mBJ gives As substituting for Sb (next to 1 Al and 3 Ga) in InGaAlSb3 (space group P3m1) (1 in 12) a calculated E_LUMO − E_HOMO of 0.162 eV.
DFT (PBEsol) predicts that a C-for-As substitution (C(As)) (site 5 of 6) in InGa2As3 (space group P3m1) (1-in-18 replacement) has a calculated E_LUMO − E_HOMO of 0.000 eV.
HSE06 hybrid DFT gives a neutral Se vacancy defect (Vac(Se)) (site 3 of 3) in ordered SbTe0.5Se0.5 (space group P3m1) (36 atoms/cell) a calculated E_LUMO − E_HOMO of 0.086 eV.
r2SCAN+rVV10 predicts that Sb substituting for Se (site 3 of 3) in Hf2ZrS3Se3 (space group P3m1) (1 in 12) (remark: doubtful: the moment doesn't fit the electron count, so bands are partly filled on this k-mesh) has a calculated E_LUMO − E_HOMO of 0.000 eV.
PW91 gives an As-for-Te substitution (As(Te)) (3-fold site) in Sb2STe2 (space group R3m) (12.5% As substitution) a calculated E_LUMO − E_HOMO of 0.000 eV.
HSE06 hybrid DFT gives a neutral Ge vacancy defect (Vac(Ge)) (site 8 of 9) in ordered Ge0.75Si0.25 (space group P3m1) (48 atoms/cell) (remark: doubtful: the moment doesn't fit the electron count, so bands are partly filled on this k-mesh) a calculated E_LUMO − E_HOMO of 0.000 eV, a net μ_spin per cell of 0.987 μB and a maximum local spin moment of 0.172 μB.
HSEsol gives Zr4PtPd3Si4 (space group Pm) a calculated E_LUMO − E_HOMO of 0.000 eV.
rev-vdW-DF2 predicts that a B-for-Si substitution (B(Si)) in ordered Sn0.25Ge0.625Si0.125 (space group P3m1) (1-in-4 replacement) has a calculated E_LUMO − E_HOMO of 0.000 eV.
DFT (PBEsol) gives P substituting for O (site 2 of 4) in CdZn2O3 (space group R3) (1 in 12) a calculated E_LUMO − E_HOMO of 0.000 eV.
rVV10 predicts that a neutral native Te interstitial (Te(i)) in ordered Ge0.5Si0.5CrTe3 (space group R3) (30 atoms/cell) has a calculated E_LUMO − E_HOMO of 0.000 eV.
WC gives a neutral In-on-P antisite (next to 3 Ga and 1 In) in InGaP2 (space group P3m1) (36-atom cell) a calculated E_LUMO − E_HOMO of 0.000 eV.
DFT (PBEsol) gives SnSi5Ge6 (space group Pmm2) a calculated E_LUMO − E_HOMO of 0.147 eV.